Computed values

## one Au adatom on the Cu(110) surface biaxially compressed by 1.5%
r²SCAN+rVV10 results
remark: not checked against measurements
lowest hopping diffusion barrier: 0.420 eV
adatom migration barrier for hopping in the second most favorable direction: 1.058 eV
adatom–substrate atom exchange barrier: 0.309 eV

## gas-phase ion-pair formation e⁻ + Sb(NEtMe)2(OH) → Sb(NEtMe)(OH)⁻ + NEtMe⁺ (rearranged) + e⁻
r²SCAN-D4//ωB97X-D3(BJ) results
remark: not checked against measurements
minimum energy thermochemically required for the reaction at 0 K: 6.53 eV

## gas-phase ligand exchange between TiH₃Br and AlH₃ to form TiH₄ and AlH₂Br
collision-limit rate theory on PBE0-D3(BJ)//ωB97X-D3(BJ) results
remark: not checked against measurements; no saddle was found, and the real rate may be far lower; the pair may be trapped as a complex
base-10 logarithm of an upper limit to the limiting high-pressure rate constant k∞ in cm³ molecule⁻¹ s⁻¹ at 100 °C: -16.7
base-10 logarithm of an upper limit to the limiting high-pressure rate constant k∞ in cm³ molecule⁻¹ s⁻¹ at 200 °C: -15.1
base-10 logarithm of an upper limit to the limiting high-pressure rate constant k∞ in cm³ molecule⁻¹ s⁻¹ at 300 °C: -14.1
base-10 logarithm of an upper limit to the limiting high-pressure rate constant k∞ in cm³ molecule⁻¹ s⁻¹ at 400 °C: -13.4

## bare In0.5Ga0.5As(110), C atom (bonded to 3 H and C) of intact adsorbed EtSH, coverage 0.69 per nm²
r²SCAN ΔSCF on r²SCAN+rVV10 geometries results
remark: not checked against measurements; the alloy is an ordered stand-in
C 1s ΔBE vs. C bonded to 3 H and C in EtSH gas: -0.69 eV
initial-state part of the C 1s shift (relative to C bonded to 3 H and C in gaseous EtSH): 0.76 eV
final-state (screening) part of the C 1s shift (relative to C bonded to 3 H and C in gaseous EtSH): -1.45 eV

## CH₃O on C₆H₆-precovered Mo(110) (1.7 C₆H₆/nm²), 1.75 nm² cell
rev-vdW-DF2 results
net atoms-in-molecules (AIM) charge of the adsorbate: -0.64 e
ΔΦ (after minus before adsorption): -0.14 eV
largest harmonic frequency of the adsorbed species: 2991 cm-1

## tetragonal Nb₄N₃ (#139), cadmium diffusing by the vacancy mechanism, on Nb's site, paired with a vacancy of Nb
DFT-r2SCAN results
remark: not checked against measurements
binding energy of the solute–vacancy pair (positive values mean binding): 0.41 eV

## alpha-aluminium oxide (#167), complex formed by the oxygen vacancy and a substitutional yttrium impurity at the aluminum site, charge -1, spin 1/2, about C1 symmetry, nucleus: Al with 5 O at 1.82 to 2.05 Å, 2.7 Å from the atom with the most spin
PBEsol on HSE06 geometries results
remark: the isotropic part lacks core polarization
²⁷Al isotropic hyperfine coupling constant: 451 MHz
axial part b of the aluminum-27 hyperfine interaction (A∥ = A_iso + 2b): 20.7 MHz

## Ru(0001), with a full layer of H in fcc hollows, recoil ejection of Ru from the surface, kick along the outward normal to the Ru atom, which has 9 Ru-Ru and 3 Ru-H bonds to the surface and lies 1.04 Å below the highest atom, 1.01 nm² cell at 0 K, one trajectory after a recoil of 8.639 eV
r²SCAN molecular dynamics results
maximum attractive force on the departing Ru atom: 3.07 eV/Å
vertical distance risen by Ru at the point of strongest force: 2.24 Å
off-normal flight angle at the point of Ru escape: 1 deg
surface-parallel component of the Ru kinetic energy at escape: 0.00 eV
kinetic energy in the slab upon escape of the ruthenium atom: 0.21 eV
maximum substrate atom displacement at the moment of Ru escape: 0.26 Å